Computed values

| Formula | Space group | System | Method | Remark | Result |
|---|---|---|---|---|---|
| C17H12BrF5N2 | P1, No. 1 | - | r2SCAN+rVV10 | - | effective mass of electrons 7.20 m_0 |
| Ti2FeIr | P4/mmm | - | r²SCAN | - | unsigned on-site spin magnetic moment (Ti, w/ SOC) 0.45 Bohr magnetons; unsigned on-site spin magnetic moment (Fe, w/ SOC) 2.03 Bohr magnetons; unsigned on-site spin magnetic moment (Ir, w/ SOC) 0.18 Bohr magnetons; net spin moment μS from a spin-orbit calculation 0.88 μB per formula unit |
| Hf2RuB2 | P4/mbm | 99Ru Mössbauer spectrum | r²SCAN | - | Ru isomer shift relative to Ru metal -0.06 mm/s; e²qQ for Ru 0.76 mm/s; EFG Vzz (Ru) 9.80 ×10²¹ V/m²; ηQ(Ru) 0.00 |
| cubic double perovskite barium yttrium ruthenium oxide | - | - | r²SCAN | - | Pugh's ratio B/G 1.78; longitudinal sound velocity 6.38 km/s; transverse speed of sound 3.61 km/s; average sound speed v_avg 4.02 km/s; T_Debye 490 K; κL,min 1.3 W/mK |
| TaRu3Ca2Ba6O18 | Cm, No. 8 | - | r²SCAN | - | effective mass of electrons 4.00 m_0 |
| CeK2CsI6 | R3, No. 146 | - | r2SCAN+U | - | unsigned on-site spin magnetic moment (Ce, w/ SOC) 1.02 Bohr magnetons; net spin moment μS from a spin-orbit calculation 0.99 μB per formula unit |
| CuY3Si2 | Pnma, No. 62 | - | r²SCAN | - | ΔHf -0.73 eV atom⁻¹ |
| Sc6SbAs5 | C2/m, No. 12 | - | r²SCAN | - | bare Drude plasma energy 2.63 eV; lowest plasmon frequency 0.62 eV; above-plasmon transparency window width 0.00 eV; αs (opaque sample) 57 %; T_lum (film thickness 10 nm) 30 %; width of the hyperbolic frequency range 0.00 eV |
| SnY2Se4 | Cmcm, No. 63 | - | r2SCAN+rVV10 | - | ΔHf -1.67 eV atom⁻¹ |
| Ga4Au4La3 | Immm, No. 71 | - | r²SCAN | - | DOS at the Fermi level 0.63 per eV per atom |
| Al3Pd2Mg2 | C2/m, No. 12 | - | r²SCAN | - | CIELAB lightness L* 82; a* 0.00; color parameter b* 2; colour coordinate C* (CIELAB) 2 |
| KZr2Se6 | Immm | - | r2SCAN+rVV10 | - | 450 nm reflectance 26 %; 550 nm reflectance 36 %; 633 nm reflectance 39 %; 650 nm reflectance 39 % |
| Ir2RuHf3 | Cmmm, No. 65 | - | r²SCAN | - | volume 17.2 Å³ per atom |
| PtNiSi | P4/nmm, No. 129 | - | r²SCAN | - | density of states at the Fermi energy including spin-orbit interaction 0.11 per eV per atom; E_coh with spin-orbit coupling 5.42 eV atom⁻¹ |
| Mg3Au4Al7 | C2/m | - | r²SCAN | metallic, and in good metals electrons carry most of the heat | Pugh's ratio B/G 2.74; longitudinal sound velocity 4.51 km/s; transverse speed of sound 2.23 km/s; average sound speed v_avg 2.51 km/s; T_Debye 286 K; κL,min 0.73 W/mK |
| BiYRa2O6 | Fm-3m, No. 225 | - | r²SCAN | - | 4d orbital population per Y atom (occupied states) 1.4; DOS-weighted average of E − E_VBM over occupied Y 4d states -2.12 eV; 6s orbital population per Bi atom (occupied states) 0.9; DOS-weighted average of E − E_VBM over occupied Bi 6s states -8.19 eV; 6p orbital population per Bi atom (occupied states) 1.1; DOS-weighted average of E − E_VBM over occupied Bi 6p states -3.52 eV |
| RbCdSnBr6 | P-31c | - | r2SCAN+rVV10 | - | ΔHf -1.09 eV atom⁻¹ |
| YLiRb2At6 | Fm-3m, No. 225 | - | HSE | - | calculated lowest direct bandgap 3.38 eV; calculated Eg^SOC 2.69 eV; calculated minimum direct band gap with spin-orbit coupling 2.69 eV |
| Zn4Cu4Ir | I4/mmm, No. 139 | - | r²SCAN | - | DOS at the Fermi level 0.33 per eV per atom |
| InCaCsS3 | Cmcm, No. 63 | - | r2SCAN+rVV10 | - | mh* along a 0.58 m_0; hole effective mass along b 6.9 m_0; hole eff. mass (c direction) 38 m_0 |
| calcium sulphite (CaSO3) | P2_1/c, No. 14 | - | r²SCAN | - | effective mass of electrons at an angle of 7° to the normal of the (100) plane 1.1 m_0; me* along b 5.5 m_0; me* at 7° from c 7.3 m_0 |
| Sn2PTe | R-3m | - | r2SCAN+rVV10 | - | Sn 5s PDOS at EF (states/eV/Sn atom) 0.22; Sn 5p PDOS at EF (states/eV/Sn atom) 0.22; P 3p PDOS at EF (states/eV/P atom) 0.50; Te 5s PDOS at EF (states/eV/Te atom) 0.016; Te 5p PDOS at EF (states/eV/Te atom) 0.52 |
| K2InPuO6 | Fm-3m | - | r²SCAN | - | VB1–VB2 splitting in the spin channel of the VBM 0.00 eV |
| Ti2Zr | Cmcm, No. 63 | - | r²SCAN | - | volume 19.3 Å³ per atom |